First-principles data

compound; symmetry; case; method; remark; ¹⁷O principal hyperfine coupling constant (smallest in magnitude) [MHz]; ¹⁷O A-tensor eigenvalue of intermediate magnitude [MHz]; ¹⁷O HFC principal value Aii (greatest in magnitude) [MHz]; core contribution to the ¹⁷O Fermi contact term [MHz]
baddeleyite-type HfO2; -; vanadium dopant on a Hf site, charge 0, spin 1/2, about C1 symmetry, nucleus: O with 1 V at 2.08 Å and 3 Hf at 2.15 to 2.25 Å, 2.08 Å from the atom with the most spin; hybrid DFT (HSE06); -; -0.81; 2.56; 7.04; -1.60
alpha-Al2O3; R-3c; C on Al's site next to Mg on Al's site, charge +2, spin 1, about C1 symmetry, nucleus: O with 3 Al at 1.79 to 1.87 Å, 2.55 Å from the atom with the most spin; hybrid DFT (HSE06); -; -1.99; -3.93; -15.8; 4.07
monoclinic ZrO2; P2_1/c; Rh dopant on a Zr site (Rh_Zr), charge +1, spin 1, about C1 symmetry, nucleus: O with 1 Rh at 1.82 Å and 2 Zr at 2.37 to 2.43 Å, 1.82 Å from the atom with the most spin; hybrid DFT (HSE06); -; -18.3; 22.1; -65.0; 36.5
ordered Hf0.5Zr0.5O2; Pc; F–N complex (F_O–N_O), polar orthorhombic phase, Hf and Zr in alternate (001) planes, charge +1, spin 1/2, on the O site with 1 Hf and 2 Zr at a mean 2.11 Å and the O site with 2 Hf and 1 Zr at a mean 2.11 Å, about C1 symmetry, nucleus: O with 2 Hf at 2.04 to 2.17 Å and 1 Zr at 2.16 Å, 2.63 Å from the atom with the most spin; hybrid DFT (HSE06); this charge is never the stable one; -9.01; -9.04; -33.3; 6.54